Within AM05, a substitutional As impurity at the Si site (site 4 of 6) in GeSi11 [P1] (substitution level 1/33) (remark: doubtful: it includes the strain energy of another functional's geometry) is found to have a substitution energy of 0.44 eV.

Within r2SCAN, Fe substituting for Ni in Ni [Fm-3m] (1 in 27) (remark: doubtful: it includes the strain energy of another functional's geometry) is found to have a substitution energy of -0.48 eV.

Within PBE+D3(BJ), a substitutional Sn impurity at the Al site in AlInS3 [R-3] (substitution level 1/6) (remark: doubtful: it includes the strain energy of another functional's geometry) is found to have a substitution energy of 2.43 eV.

A substitutional Ga impurity at the Ti site in TiSiO4 [Cmmm] (substitution level 1/4) was studied in PBE (remark: doubtful: it includes the strain energy of another functional's geometry), where its substitution energy equals 5.46 eV.